Calculated properties

| crystal | space group | system | functional | result |
|---|---|---|---|---|
| Au4MnHf | C2/m | +4.5% [010]/[100] shear strain | GGA-PBEsol | electronic DOS in a window of about ±0.2 eV centered on the Fermi energy 0.385 states/eV per atom; DOS spin polarization near EF 31.21 %; highest spin magnetic moment among all atomic sites 3.997 Bohr magnetons; E_strain 8.709 meV per atom; tangential stress 3.607 GPa |
| IrV | I41/amd | - | LDA | electronic DOS in a window of about ±0.2 eV centered on the Fermi energy 1.005 states/eV per atom; Fermi-surface average of vF 3.339 10⁵ m/s |
| Ni5Ti | Cmmm | - | r²SCAN | electronic DOS in a window of about ±0.2 eV centered on the Fermi energy 1.028 states/eV per atom |
| rhombohedral antimony | - | (10-10) biaxial strain, ε = +3% | v2-sregTM | electronic DOS in a window of about ±0.2 eV centered on the Fermi energy 0.093 states/eV per atom |
| CoZn | Pm-3m | - | WC | electronic DOS in a window of about ±0.2 eV centered on the Fermi energy 1.477 states/eV per atom; Fermi-surface average of vF 2.076 10⁵ m/s; DOS spin polarization near EF -80.41 % |
| SnHfS2Se2 | C2/m | - | rVV10 | electronic DOS in a window of about ±0.2 eV centered on the Fermi energy 0.235 states/eV per atom; Voigt–Reuss–Hill shear modulus 17.70 GPa; modulus of elasticity (Hill average) 45.46 GPa; Hill-averaged Poisson ratio 0.284 |
| W5Nb3 | Pm | - | GGA-PBEsol | electronic DOS in a window of about ±0.2 eV centered on the Fermi energy 0.765 states/eV per atom; Voigt–Reuss–Hill shear modulus 76.87 GPa; modulus of elasticity (Hill average) 209.9 GPa; Hill-averaged Poisson ratio 0.365; aggregate compressional wave velocity VP 4.916 km s⁻¹; shear sound speed (polycrystalline) 2.266 km s⁻¹ |
| SnPtMg2 | P4/mmm | - | r2SCAN+SOC | electronic DOS in a window of about ±0.2 eV centered on the Fermi energy 0.343 states/eV per atom |